First-principles data

Calculations on the reaction Al(N(CH3)2)3F* → Al(N(CH3)2)2F* + N(CH3)2* on Al/Ir-terminated IrAl(110) with r2SCAN+rVV10//rev-vdW-DF2 (remark: this method puts whole depositions too far uphill) yield a surface reaction energy ΔE, each adsorbate in its own cell of -0.51 eV. With r2SCAN+rVV10, we obtain for the etch step *RuOCl + *Cl → RuOCl2(g) (the Ru is an adatom, and takes Cl from the terrace) on Ru(0001) with 1.0×10¹⁴ cm⁻² Cl adsorbed on the terrace (1.01 nm² cell) (remark: not checked against measurements) an energy change of the surface reaction up to the adsorbed products, without desorption of 0.92 eV. Calculations on CHCCH* → CHCC* + H* on Mo(111) with optB88-vdW//rev-vdW-DF2 (remark: not checked against measurements) yield a surface reaction energy ΔE, each adsorbate in its own cell of -0.22 eV. Calculations on the splitting of adsorbed Ta(NH)F$_{5}$ into adsorbed Ta(NH)F$_{4}$ and one fluorine adatom on the nitrogen-terminated (10$\bar{1}$1) plane of epsilon-phase TaN with rev-vdW-DF2 (remark: this method puts whole depositions too far uphill) yield a surface reaction energy ΔE, each adsorbate in its own cell of -1.21 eV. With r2SCAN on r2SCAN+rVV10 geometries, we obtain for the reaction Si-Si + H2 → Si-H + H-Si of one molecule with one Si-Si bond in silicon (amorphous, hydrogenated, 10 at.% H, cell formula H$_{12}$Si$_{108}$) (mean over 3 typical bonds) (remark: the same calculation in r2SCAN+rVV10 missed its lab check on reaction energies; a learned potential made the glass; some cells of the glass have a lower form) a reaction energy relative to the gas-phase molecule and the pristine glass (negative = exothermic) of 0.96 eV. With r2SCAN+rVV10, we obtain for the reaction Si-H* + Ru(EtCp)(dmpd) → Si-Ru(EtCp)* + Hdmpd (Ru(EtCp)(dmpd) = (2,4-dimethylpentadienyl)(ethylcyclopentadienyl)ruthenium) on Si(100) (2×1) reconstructed surface with every dimer atom capped by one H (1.18 nm² cell) (remark: not checked against measurements) a reaction energy from the separated reactants to the adsorbed products of -0.56 eV, an overall energy change of reaction from isolated reactants to isolated products of 1.14 eV and a reaction energy for desorption of the gaseous product of 1.70 eV. Calculations on the reaction (CH3)3CNH* → (CH3)3CN* + H* on Si-terminated tetragonal MoSi2(112) with optB88-vdW//rev-vdW-DF2 (remark: not checked against measurements) yield a surface reaction energy ΔE, each adsorbate in its own cell of -0.23 eV. With rev-vdW-DF2//r2SCAN+rVV10, we obtain for the reaction N-H* + RuO4 → N-RuO3(OH)* on TiN(111) fully covered by NH groups sitting where the next N atoms would be (0.93 nm² cell) (remark: not checked against measurements; a structure isn't fully relaxed; other bonds change too) a reaction energy from the separated reactants to the adsorbed products, with the surface annealed of -2.21 eV. With HSE06-D3(BJ)//r2SCAN+rVV10 with a ωB97M-V cluster correction, we obtain for the etch step (*O)2SiF2 + HF(g) + HF(g) → (*O)SiF3 + *OH + HF(g) (HF breaking the Si-O back bond, with a second HF as the proton's relay) on a-SiO$_{2}$ with a surface fluorine concentration of 4.1 at./nm² (at the Si that starts bonded to F at 1.56, F at 1.58, O at 1.60 and O at 1.61 Å, whose 1.61 Å bond breaks, 1.45 nm² cell) (remark: not checked against measurements; one patch of a glass that a learned potential made; one site of one small amorphous model; the surface is metastable, as it has a lower form) a relative energy of the separated products (separated reactants = 0) of -0.34 eV, a reaction energy before product desorption (relative to isolated reactants) of -0.80 eV and an energy required to desorb the volatile reaction product of 0.46 eV. Calculations on the reaction HfCp(NMe2)3 → C11H22HfN3* + H* (by C-H scission; HfCp(NMe2)3 = (cyclopentadienyl)tris(dimethylamido)hafnium) at a full inhibitor layer of methanethiol (bound by MeSH → CH3S* + ½ H2; 8.1 per nm²), less one molecule per cell, on W(110) (clean surface) (1.48 nm² cell) with r2SCAN+rVV10 (remark: not checked against measurements; a product has no bond to the surface, and might desorb; the reference layer relaxed to a lower form) yield a reaction energy from the separated reactants to the adsorbed products of 0.47 eV. With RPBE//rev-vdW-DF2, we obtain for BN* + * → B* + N* on Al-terminated Al$_{3}$Ta(110), with * a surface site (remark: not checked against measurements) a surface reaction energy ΔE, each adsorbate in its own cell of 1.56 eV. With RPBE//rev-vdW-DF2, we obtain for the elementary step cyclo[CH$_{2}$CH$_{2}$CH$_{2}$CH$_{2}$CH]* → cyclo[CH$_{2}$CH$_{2}$CH$_{2}$CHCH]* + H* on the Ni(111) surface (remark: not checked against measurements) a surface reaction energy ΔE, each adsorbate in its own cell of -0.39 eV. With rev-vdW-DF2//r2SCAN+rVV10, we obtain for the reaction Hf(OiPr)4 → C12H27HfO4* + H* (by C-H scission; Hf(OiPr)4 = tetraisopropoxohafnium) on bare Cu(111) (1.48 nm² cell) (remark: not checked against measurements) a reaction energy from the separated reactants to the adsorbed products of -0.68 eV. With optB88-vdW//rev-vdW-DF2, we obtain for the reaction CHCHC* → CCHC* + H* on Rh(111) precovered with 4.0 C per nm² (1.01 nm² cell) (remark: not checked against measurements; the layer rearranges into a higher form than its reference, and a lower one may exist) a surface reaction energy ΔE, each adsorbate in its own cell of 0.37 eV. With PBE0-D3(BJ) on r2SCAN+rVV10 geometries, we obtain for the reaction Si-CH3 + HCl → Si-Cl + CH4 of one molecule with one Si-CH3 bond in a-SiCN:H (39 at.% H, Si$_{36}$N$_{22}$C$_{28}$H$_{54}$) (at one 1.87 Å bond picked as typical, with the attacked Si bonded to 4 C, and the leaving C to 3 H and 1 Si at angles of 111°, 111° and 112° to the bond) (remark: the same calculation in r2SCAN+rVV10 missed its lab check on reaction energies; the glass is a bond-switching model) a net reaction energy (zero at infinitely separated molecule and glass, byproduct evolved as free gas, exothermic negative) of -1.28 eV. With r2SCAN+rVV10, we obtain for the etch step *ReBr2 + *Br → ReBr3(g) (the Re is an adatom, and takes Br from the terrace) on Re(0001) with 1.0 Br per nm² on its terrace (1.05 nm² cell) (remark: not checked against measurements; the initial surface has a lower form; the open-shell product is less sure) a ΔE$_{rxn}$ (to separated products) of 6.84 eV. Calculations on CCCC* → 2 C2* on Si-terminated NbSi$_{2}$(10$\bar{1}$2) with r2SCAN+rVV10//rev-vdW-DF2 (remark: not checked against measurements) yield a surface reaction energy ΔE, each adsorbate in its own cell of 1.05 eV. With HSE06-D3(BJ)//r2SCAN+rVV10, we obtain for the etch step *Hf + *OH + HCl(g) → *Hf-Cl + H2O(g) (HCl turning OH into H2O; once the site has reacted with 1 HCl) on clean ($\bar{1}$11) facet of m-HfO$_{2}$ (1.31 nm² cell) (remark: not checked against measurements; other bonds change too) a ΔE$_{r}$ from isolated reactants to desorbed products of -0.27 eV, a minimum ΔE$_{rxn}$ over the sites sampled (separated reactants → separated products) of -0.34 eV and a desorption energy of the gaseous reaction product of 0.65 eV. With rev-vdW-DF2, we obtain for the surface reaction SiBrI$_{2}$(ads) → SiI$_{2}$(ads) + Br(ads) on C49-TiSi$_{2}$(021) with Si termination (lattice parameters a < c < b) (remark: not checked against measurements; the surface itself rearranges; an adsorbate has partly split) a surface reaction energy ΔE, each adsorbate in its own cell of -0.50 eV. Calculations on NH$_{2}$N* → NHN* + H* on Ir(211) with r2SCAN+rVV10//rev-vdW-DF2 (remark: not checked against measurements) yield a surface reaction energy ΔE, each adsorbate in its own cell of -0.43 eV. With optB88-vdW//rev-vdW-DF2, we obtain for the surface reaction SiHOCH(CH$_{2}$N(CH$_{3}$)$_{2}$)(CH$_{3}$)(ads) → SiOCH(CH$_{2}$N(CH$_{3}$)$_{2}$)(CH$_{3}$)(ads) + H(ads) on NiSi$_{2}$(111) with Si termination (remark: not checked against measurements) a surface reaction energy ΔE, each adsorbate in its own cell of -0.11 eV. With RPBE//rev-vdW-DF2, we obtain for SiH$_{2}$F_ads → SiHF_ads + H_ads on silicon-terminated Mo$_{3}$Si(110) (remark: not checked against measurements) a surface reaction energy ΔE, each adsorbate in its own cell of 0.20 eV. Calculations on the reaction Al(N(CH3)2)2(Me-amd)* → Al(N(CH3)2)(Me-amd)* + N(CH3)2* on Al-terminated RuAl(100) (Me-amd: N,N'-dimethylacetamidinate) with optB88-vdW//rev-vdW-DF2 (remark: this method puts whole depositions too far uphill) yield a surface reaction energy ΔE, each adsorbate in its own cell of 0.49 eV. With RPBE//rev-vdW-DF2, we obtain for the reaction Mo(NH2)(HF)F5* → Mo(NH2)F5* + HF* on Mo/N-terminated β-Mo2N(001) (remark: this method puts whole depositions too far uphill) a surface reaction energy ΔE, each adsorbate in its own cell of -0.01 eV.